Formula  Space group  Case  Theory  Remark  Formation energy [eV per atom]
Sr3Ga3SiGe2H3  R3, #146  -  DFT-PBE  -  -0.5
Mo2TaWN2  P4mm, #99  -  r2SCAN+SOC  -  -0.5
TiInN2  P4/mmm  1 + 1 superlattice  DFT (r2SCAN)  -  -0.6
half-Heusler YAuPb  -  -  DFT-PBEsol  -  -0.7
K4HI3  Pm-3m, #221  -  DFT (LDA)  -  -1.3
WMoC  R3m, #160  -  DFT-PBEsol  -  -0.1
Ti2AlN  P6_3/mmc, #194  -  DFT-PBEsol  -  -1.3
CuWMoAl  F-43m, #216  -  DFT-PBEsol  -  0.2
Rb3VO8  I-42m  -  DFT-PBEsol  -  -1.4
RuWMo2  Fm-3m, #225  -  PET-MAD-S 1.6 (machine-learned potential)  -  0.2
NaSrAs  P-62m  -  DFT (r2SCAN)  doubtful: it includes the strain energy of another functional's geometry  -1.1
CdAg2S2  P-3m1  -  DFT-PBEsol  -  -0.2
hafnium(II) chloride  Fm-3m, #225  -  SCAN  doubtful: it includes the strain energy of another functional's geometry  -0.9
MoVC2  R3m, #160  -  DFT (r2SCAN)  -  0.2
CuPt-ordered In0.5Ga0.5P  -  -  PET-OMat-S (machine-learned potential)  -  -0.3
Zr4CN3  P4/mmm  -  PW91  -  -1.8
ZrV2C3  I4/mmm, #139  -  DFT (LDA)  -  -0.5
TiAlRu2  P4/mmm  -  SevenNet-l3i5 (machine-learned potential)  -  -0.8
HfTaCN  P3m1  -  PET-OMat-S (machine-learned potential)  -  -1.1
NiCuAl3  P3m1, #156  -  SevenNet-0 (machine-learned potential)  -  -0.4
ZrHfNb2N4  P-6m2  -  PET-OMAD-S (machine-learned potential)  -  -1.6
Heusler HfPd2Al  -  -  DFT-PBEsol  -  -0.8
HfNiGe  F-43m, #216  -  PET-OMat-S (machine-learned potential)  -  -0.7
LaNi2P2  I4/mmm  -  DFT (r2SCAN)  -  -1.1